First-principles data

At the r2SCAN level, Y interstitial in amorphous SiOCN with an H content of 11% (mean over cells' lowest sites) (remark: not checked against measurements; the glass is a bond-switching model) shows a transition level above valence band (+3/+1) of 0.98 eV.

At the r2SCAN with semicore states level, a Ga atom (bonded to 5 O at 1.85 to 2.13 Å) in amorphous In-Ga oxide (In:Ga = 2:1) (defect-free, quenched sample 4) (remark: such values missed their lab check; a learned potential made the glass) shows a quadrupole coupling C_Q of ⁷¹Ga of -14.9 MHz.

According to harmonic transition-state theory on rev-vdW-DF2, SiH3CH3(ads) → CH3(ads) + SiH3(ads) on TaSi2(10-12) (Si termination, Si precoverage 11.8 nm⁻²) (1.53 nm² cell) (remark: this method missed its lab check on clean surfaces' barriers) has a log10 of the forward rate constant in s⁻¹ (200 °C) of -4.8, a log10 of the forward rate constant in s⁻¹ (300 °C) of -1.9, a log10 of the forward rate constant in s⁻¹ (400 °C) of 0.1, a log10 of the backward rate constant in s⁻¹ (300 °C, per site at unit coverages) of -11.4 and a log10 of the reaction probability per collision from the gas (300 °C) of -13.7.

According to optB88-vdW//rev-vdW-DF2, adsorbed atomic Cl on Si-terminated, (112)-oriented tetragonal WSi2 predosed with F to a coverage of 16.9 × 10¹⁴ atoms/cm² (1.24 nm² cell) (remark: the same calculation in rev-vdW-DF2 missed its lab check on clean surfaces; the surface itself rearranges; the layer rearranges into a higher form than its reference, and a lower one may exist; the layer has a lower arrangement that the search missed; may include a further rebuilding of the surface) has an adsorption energy (negative if bound) of -2.77 eV and a change in adsorption energy from the clean surface (positive if weaker) of 1.03 eV.

According to PBE0-D3(BJ)/SMD//B3LYP-D4, the attack of F⁻(aq) that cleaves the Sc–O linkage in Sc(OH)2(H2O)–OSi(OH)3 (a molecular model of scandium silicate) (3 further explicit waters, etchant at 1 mol/L, a path on which the metal first binds the new group) (remark: this method missed its lab check; the change with temperature is unreliable; the metal has fewer neighbors than in many solids, so may react far more easily than its film; the metal may hold too few waters; ωB97M-V's barriers on metals are below measured ones; forms with a further bridge, which can be much lower, were left out) has a log10 of the Eyring rate per bond in s⁻¹ (80 °C, 1 mol/L of etchant) of 6.9.

At the r2SCAN level, an In atom (bonded to 6 O; 3.77 Å from the defect) at interstitial H (charge -1; as H on metal; nearest metals In at 1.8 Å, In at 1.9 Å, In at 2.8 Å, Ga at 3.1 Å and In at 3.5 Å) in a-In–Ga–Zn–O with cation ratio In:Ga:Zn = 5:1:6 (remark: not checked against measurements; a learned potential made the glass; usually not the lowest form at this charge; includes a lasting rearrangement of the glass; without the cell's charged background, about 0.2 eV higher per unit of positive charge; with the core hole its sign may differ) shows an initial-state In 1s binding-energy shift (relative to its element's mean in the defect-free film) of -0.35 eV and an initial-state In 1s binding-energy shift (relative to the same atom without the defect) of 0.03 eV.

According to r2SCAN on HSE06 geometries, a silicon dopant on a phosphorus site (Si(P)) in zincblende GaP (charge 0, spin 1/2, about Cs symmetry, nucleus: P with 4 Ga at 2.34 to 2.37 Å, 3.91 Å from the atom with the most spin) (remark: probably depends on the cell's size; sensitive to the k-mesh; the isotropic part lacks core polarization) has an isotropic ³¹P hyperfine coupling a of 12.3 MHz and an axial ³¹P hyperfine coupling b (A∥ = a + 2b) of 10.4 MHz.

At the LAK on r2SCAN geometries level, an O atom (bonded to 2 Ga and 2 Zn at 1.86 to 2.14 Å) in non-crystalline Ga-Zn oxide of metal composition Ga:Zn = 2:1 (defect-free, quenched sample 5) (remark: such values missed their lab check; a learned potential made the glass) shows a quadrupole coupling C_Q of ¹⁷O of 1.60 MHz.

According to HSE06, a manganese dopant on a tin site (Mn(Sn)) in rutile SnO2 (charge +1, spin 2, about C2v symmetry, nucleus: Sn with 6 O at 2.06 to 2.09 Å, 3.16 Å from the atom with the most spin, mean of 2 alike) (remark: the isotropic part lacks core polarization) has an isotropic ¹¹⁹Sn hyperfine coupling a of -69.6 MHz and an axial ¹¹⁹Sn hyperfine coupling b (A∥ = a + 2b) of -2.50 MHz.

At the r2SCAN+rVV10 on rescaled r2SCAN geometries level, N bound to the Al vacancy in NbAl3 in I4/mmm (the lowest of the inequivalent Al sites, N next to 3 Al and 2 Nb) (remark: not checked against measurements) shows a binding energy of interstitial N to the vacancy (positive if they attract, without zero-point energy) of 1.37 eV and a binding energy of interstitial N to the vacancy (positive if they attract, with zero-point energy from r2SCAN) of 1.36 eV.

At the r2SCAN level, an O atom (bonded to 4 Zn; 3.05 Å from the defect) at an O vacancy holding two H (charge +2; as one H on metal and a hydroxyl; the missing O was bonded to 4 Zn; nearest metals Zn at 1.9 Å, Zn at 1.9 Å, Zn at 2.3 Å, Zn at 2.9 Å and Zn at 3.1 Å) in non-crystalline Ga-Zn oxide of metal composition Ga:Zn = 1:5 (remark: such values missed their lab check; a learned potential made the glass) shows a quadrupole coupling C_Q of ¹⁷O of 2.07 MHz and a field-gradient asymmetry η of 0.84.

At the transition-state theory on r2SCAN+rVV10 level, an individual titanium atom adsorbed on the (110) surface of copper under an equibiaxial compressive strain of 3% (remark: not checked against measurements; the adatom is metastable, as it's lower once it enters or rearranges the surface) shows a rate per path of hopping in the second easiest direction (25 °C) of 5.1e-12 s⁻¹, a rate per path of hopping in the second easiest direction (100 °C) of 3.5e-07 s⁻¹, a rate per path of hopping in the second easiest direction (250 °C) of 0.11 s⁻¹ and a rate per path of hopping in the second easiest direction (400 °C) of 130 s⁻¹.

According to r2SCAN+rVV10, the etch step *In + *AsH2 + HF(g) → *In-F + AsH3(g) (HF turning AsH2 into AsH3, with its F going to In; once the site has reacted with 2 HF) on bare In0.5Ga0.5As(110) (1.46 nm² cell) (remark: not checked against measurements; a higher saddle may lie on the way; the alloy is an ordered stand-in; the barrier may be largely the molecule's release from another site; the saddle covers only a later part of the step; the saddle covers only part of the step) has a reverse barrier (from the adsorbed products) of 0.82 eV.

According to harmonic transition-state theory on optB88-vdW//rev-vdW-DF2, the reaction MoHCp2* → MoH(Cp)* + (Cp)* on Mo(111) (remark: the same calculation in rev-vdW-DF2 missed its lab check on barriers; an adsorbate's ring lies on the surface, and has nearly left its metal) has a log10 of the forward rate constant in s⁻¹ (200 °C) of 9.7, a log10 of the forward rate constant in s⁻¹ (300 °C) of 10.2 and a log10 of the forward rate constant in s⁻¹ (400 °C) of 10.6.

According to r2SCAN+rVV10, the reaction B-O + HCl → B-Cl + H-O of one molecule with one B-O bond in borosilicate glass with four B to 15 Si (modelled as Si30B8O72) (at one 1.37 Å bond picked as typical, with the attacked B bonded to 3 O, and the leaving O to 1 B and 1 Si at an angle of 131° to the bond) (remark: the glass is a bond-switching model; the highest of 2 saddles) has a zero-point correction to the transition-state energy (relative to the free gas and the empty glass) of 0.05 eV.

At the DD-PBE0 on HSE06 geometries level, a fluorine–manganese defect pair (F(i)–Mn(Ga)) in wurtzite GaN (charge 0, spin 3/2, about Cs symmetry, nucleus: Ga with 4 N at 1.95 to 2.05 Å and 1 F at 2.04 Å, 3.15 Å from the atom with the most spin, mean of 2 alike) (remark: the isotropic part lacks core polarization) shows an isotropic ⁶⁹Ga hyperfine coupling a of 13.6 MHz and an axial ⁶⁹Ga hyperfine coupling b (A∥ = a + 2b) of 1.49 MHz.

At the r2SCAN-D4/SMD//B3LYP-D4 level, the aqueous oxidation of the Ge-Si bond in GeH(SiH3)(OH)-SiH3, a cluster model of SiGe, by peracetic acid with HF (3 further explicit waters, etchant at 1 mol/L, its parts already together, multistep oxidation) (remark: this method missed its lab check; the change with temperature is unreliable; ωB97M-V's barriers for Ge and SiGe are far above those from measured etch rates) shows a log10 of the Eyring rate per bond in s⁻¹ (80 °C, 1 mol/L of preassociated etchant) of 3.1.

At the optB88-vdW//rev-vdW-DF2 level, the SiH2Br2* → SiHBr2* + H* step on ZrSi2(021) with Si termination and axes c < a < b (remark: the same calculation in rev-vdW-DF2 missed its lab check) shows an activation barrier from the adsorbed reactant of 0.17 eV and an energy of the transition state relative to the gas-phase reactant of -0.41 eV.

According to r2SCAN-D4/SMD//B3LYP-D4, aqueous-phase rupture of the Ge–H bond of GeH3-H by the OH⁻ anion, with the N(CH3)4⁺ cation (3 further explicit waters, etchant at 1 mol/L, its parts already together, associative path) (remark: this method missed its lab check; a structure keeps a stray imaginary mode) has a Gibbs energy of the third transition state relative to the separated reactants (H transfer, 25 °C) of 96.9 kJ/mol.

At the B2GP-PLYP-D3(BJ)//ωB97X-D3(BJ) level, the gas-phase dissociative electron attachment e⁻ + BCpMe2 → BMe2 + Cp⁻ (remark: not checked against measurements) shows a thermochemical threshold energy at 0 K of 1.81 eV.

According to rev-vdW-DF2, Si/Ti-terminated Ti5Si3(0001) with P in a subsurface interstitial position (2.1 P atoms/nm², most stable site up to 2.15 Å deep) (remark: this method missed its lab check on pure metals) has an absorption energy (P taken from gaseous PH3 minus 3/2 H2, negative if exothermic) of -2.63 eV and an energy relative to P on the surface of -0.57 eV.

At the RPBE//rev-vdW-DF2 level, the reaction SiH2I2* → SiHI2* + H* on Si-terminated CoSi2(111) precovered with 3.6 CO per nm² (1.12 nm² cell) (remark: not checked against measurements) shows a reaction energy (each species adsorbed separately) of -0.29 eV.

At the HSE06-D3(BJ)//r2SCAN+rVV10 level, the reaction O-AlMe2* + H2O → O-AlMe(OH)* + CH4 (co-reactant's ligand exchange; following O-H* + AlMe3 → O-AlMe2* + CH4; the grafted Al is bonded to one O and one OH of the surface) on OH-covered a-HfO2 with 6.7 OH nm⁻² (1.19 nm² cell) (remark: not checked against measurements; one patch of a glass that a learned potential made) shows an adsorption energy before reaction (negative if bound) of -0.70 eV and a reaction energy (from the separated reactants to the separated products, at the best site found) of -1.98 eV.

At the LAK with a full core hole on r2SCAN geometries level, an O atom (neighbours Ga at 1.91 Å (which has 5 O), Ga at 2.13 Å (5 O), Ga at 2.23 Å (5 O), In at 2.25 Å (5 O)) in a-In–Ga–Zn–O with cation ratio In:Ga:Zn = 4:2:3 (defect-free, quenched sample 6, 1 eV broadening, energy scale calibrated to ZnO's measured peak) (remark: such values missed their lab check; a learned potential made the glass) shows an onset of the O K-edge absorption (where the cross-section reaches 0.25 Mb) of 532.13 eV, a centroid of the O K-edge absorption (over 528 to 548 eV) of 538.36 eV, a peak energy of the O K-edge absorption (1st of 3 peaks) of 534.4 eV, a peak energy of the O K-edge absorption (2nd of 3 peaks) of 537.7 eV and a peak energy of the O K-edge absorption (3rd of 3 peaks) of 540.8 eV.